| Compound | Case | Theory | Remark | Gibbs energy barrier at 25 °C (largest rise from the reactants or any minimum reached first) [kJ/mol] |
|---|---|---|---|---|
| cleavage by HF in water of the Si–N bond of a corner Si(OH)-NH unit in the silicon nitride cage cluster Si4(NH)6 with its remaining corners capped by H | microsolvated by 3 extra waters, 1 mol/L etchant, associative route, not the most favorable path found | LC-ωPBE-D3(BJ)/SMD//B3LYP-D4 | this method missed its lab check; ωB97M-V's Si-N barriers are far below those from measured etch rates | 18.8 |
| reaction of HF and H3O⁺ with GeH(OH)2-GeH3 in water breaking the Ge-Ge bond (cluster model of Ge) | with 3 extra waters treated explicitly, 1 mol L⁻¹ preassembled etchant, via an associative path other than the lowest path identified | PBE0-D3(BJ)/SMD//B3LYP-D4 | this method missed its lab check; ωB97M-V's barriers for Ge and SiGe are far above those from measured etch rates | 158.9 |